Computed values

Formula  Symmetry  System  Method  Remark  Result
GeO12Si4Sn  C2  under biaxial strain of -0.8% in the (001) plane  rigid-ion Morse (force field)  -  volume per atom 13.9 Å3/atom
CsGaO6Re2  P4/mmm  -3% (001) biaxial strain, out-of-plane dimension fixed  DFT-PBEsol  doubtful  net magnetic moment μ 0.05 μB/atom
ZrGe2SiO8  Cmm2  -  DFT-HSE06  -  computed lowest direct bandgap 4.123 eV
MnMgSe2  R3m  -  DFT-HSE06  not the ground state  computed band-gap energy 2.20 eV